{"compound": "elementary step Co(CO)4* → Co(CO)3* + CO* on the Al/Co termination of CoAl(110) in the presence of 17.6 preadsorbed Co atoms/nm²", "system": "0.91 nm² cell", "method": "RPBE//rev-vdW-DF2", "remark": "may include the slab's own magnetism", "energy of the transition state relative to the gas-phase reactant [eV]": -1.47}
{"compound": "crystalline Os3(CO)9Se2", "system": "molecular crystal, space group P-1, 2 formula units per primitive cell", "method": "rev-vdW-DF2", "mean Os-C bond length [Å]": 1.910, "mean Os-Se bond length [Å]": 2.551, "mean bridged Os-Os distance [Å]": 2.882, "shortest intermolecular O-C contact [Å]": 3.09, "shortest intermolecular Se-O contact [Å]": 3.30, "shortest intermolecular O-O contact [Å]": 3.03}
{"compound": "Ga1 N1", "system": "nearest-neighbor V(N)–P(N) pair, net spin 1 μB at charge 0 and 0 μB at charge -1", "method": "HSE06", "remark": "such values missed their lab check", "relaxation energy (charge 0, from the geometry of charge -1) [eV]": 0.70, "Huang Rhys factor (charge 0, from the geometry of charge -1)": 23, "effective phonon energy (charge 0, along the 0/-1 configuration coordinate) [meV]": 26, "relaxation energy (charge -1, from the geometry of charge 0) [eV]": 0.69, "Huang Rhys factor (charge -1, from the geometry of charge 0)": 21, "effective phonon energy (charge -1, along the 0/-1 configuration coordinate) [meV]": 29}
{"compound": "β-Si3N4(0001) with 6.0 OH/nm² and 6.0 NH/nm²", "system": "band of the O-H stretch of hydrogen-bonded OH bonded to Si (3 modes per cell) at the reacting site before the step O-H* + HfCl4 → O-HfCl3* + HCl, 1.5 nm² cell", "method": "rev-vdW-DF2", "remark": "such values missed their lab check in r2SCAN+rVV10", "harmonic wavenumber (intensity-weighted mean) [cm-1]": 3443}
{"compound": "H_i close to the Si(001)–Si4O5N2 boundary", "system": "1.3 Å into the Si from interface 1, bonded to 1 N at charge +1, bonded to 1 Si at charge -1", "method": "HSE06", "remark": "one site in one model; its depth differs with its charge; this method missed its lab check; includes rebonding", "mass-weighted displacement ΔQ between the charge states (+1/-1) [amu^½ Å]": 6.0}
{"compound": "cleavage of the Ge–O bond by H3PO4 in water for the Ge(OH)3-OSiH3 cluster model of oxidized SiGe", "system": "1 further explicit water, etchant at 1 mol/L, associative path", "method": "ωB97M-V/SMD//B3LYP-D4", "remark": "this method missed its lab check", "gas-phase electronic part of the Gibbs energy barrier at 25 °C [kJ/mol]": -74.4, "continuum solvation part of the Gibbs energy barrier at 25 °C [kJ/mol]": 48.2, "zero-point part of the Gibbs energy barrier at 25 °C [kJ/mol]": 4.9, "thermal enthalpy part of the Gibbs energy barrier at 25 °C [kJ/mol]": -6.3, "entropic (-TΔS) part of the Gibbs energy barrier at 25 °C [kJ/mol]": 69.5}
{"compound": "amorphous 2:1:2 indium-gallium-zinc oxide", "system": "O atom (bonded to 1 In and 2 Zn; 3.53 Å from the defect) at an O vacancy holding one H (charge -1; as H on metal; the missing O was bonded to 1 In, 1 Ga and 1 Zn; nearest metals Ga at 1.5 Å, Zn at 1.9 Å, In at 2.0 Å, Zn at 3.4 Å and Zn at 3.7 Å)", "method": "HSE06 on r2SCAN geometries", "remark": "such values missed their lab check; a learned potential made the glass; it may ionize in a larger cell; metals trap two of the electrons, and in HSE06 such forms are almost never as stable as charge +1", "quadrupole coupling C_Q of ¹⁷O [MHz]": 4.91}
{"compound": "amorphous Ga-Zn mixed oxide with a molar Ga-to-Zn ratio of 1:1", "system": "O atom (bonded to 2 Ga and 1 Zn; 3.29 Å from the defect) at an O vacancy holding one H (charge +1; as H on metal; the missing O was bonded to 2 Ga and 1 Zn; nearest metals Ga at 1.8 Å, Zn at 2.1 Å, Ga at 2.8 Å, Zn at 2.9 Å and Ga at 3.2 Å)", "method": "r2SCAN", "remark": "such values missed their lab check; a learned potential made the glass", "quadrupole coupling C_Q of ¹⁷O [MHz]": 4.62, "field-gradient asymmetry η": 0.41}